Calculated properties

Compound	Space group	System	Method	Result
ZrTiOs4Si2	P4/mmm	-	a learned potential, on a structure that the potential relaxed and DFT didn't	volume by a learned potential, on a structure that it relaxed and DFT didn't 14.17 Å³ per atom; formation energy by a learned potential, on a structure that it relaxed and DFT didn't -0.491 eV per atom; energy above rivals by a learned potential, on a structure that it relaxed and DFT didn't 138 meV per atom
LiInO2	Pna2_1, No. 33	-	r2SCAN	formation energy -1.87 eV/atom
ZrPtCd2	Fm-3m, No. 225	-	HSE06	magnetic moment 0.00 μB/atom
Be9S11	C2, No. 5	temperature: 300	Boltzmann equation in PET-MAD, on a structure that the potential relaxed and DFT didn't	mean lattice thermal conductivity at 300 K by the Boltzmann equation in a learned potential 29.44 W/(m K); lattice thermal conductivity in its best direction at 300 K by the Boltzmann equation in a learned potential 34.95 W/(m K); lattice thermal conductivity in its worst direction at 300 K by the Boltzmann equation in a learned potential 19.71 W/(m K); ratio of the best direction's lattice thermal conductivity to the worst's at 300 K by the Boltzmann equation in a learned potential 1.77; mean lattice thermal conductivity with one isotope of each element at 300 K by the Boltzmann equation in a learned potential 30.56 W/(m K); mean width of the phonons, as a share of their frequency, at 300 K by the Boltzmann equation in a learned potential 0.51 %
Ba2PbTiO6	P63/mmc	-	r2SCAN	volume 14.7 Å³/atom
Pr8Ni4O17	C2	-	r2SCAN+U	density 7.30 g/cm³; energy above competing phases 29 meV/atom
Mg3BeS4	P-43m, No. 215	-	DD-r2SCANH	excess of the least direct gap over the band gap by DD-r2SCANH 0.00 eV
HfSnO4	P-42_1m, No. 113	-	r2SCAN	volume 12.4 Å³/atom
HgCdTe2	P-4m2	-	r2SCAN+rVV10	formation energy -0.33 eV/atom
TlSbO2	C2/c	-	r2SCAN	volume 21.3 Å³/atom
AuS	C2/m, No. 12	-	r2SCAN+rVV10	formation energy -0.09 eV/atom
LiCaCuGeS4	Pc	-	r2SCAN	density 3.05 g/cm³; energy above competing phases 48 meV/atom; cohesive energy 4.01 eV/atom
NaCuSb2	Pna21	temperature: 300	r2SCAN	lattice thermal conductivity in its best direction at 300 K by the Boltzmann equation in r2SCAN 1.21 W/(m K); mean lattice thermal conductivity with one isotope of each element at 300 K by the Boltzmann equation in r2SCAN 1.02 W/(m K); share of the heat-carrying phonons' scattering that is by four-phonon collisions at 300 K by the Boltzmann equation in r2SCAN 6.8 %; free path beyond which half of the heat is carried at 300 K by the Boltzmann equation in r2SCAN 19.8 nm; lattice thermal conductivity along a at 300 K by the Boltzmann equation in r2SCAN 0.79 W/(m K); lattice thermal conductivity along b at 300 K by the Boltzmann equation in r2SCAN 1.05 W/(m K)
CoNi3Be4	Im-3m, No. 229	(310) surface plane, spin-restricted	r2SCAN	surface energy 3.09 J/m2
Ge3N4	P-43m	-	r2SCAN, at 300 K with vibrations	volume at 300 K with vibrations by r2SCAN 11.76 Å³ per atom
Ti2MoSi	Ama2, No. 40	(110) surface plane	r2SCAN	surface energy 2.07 J/m2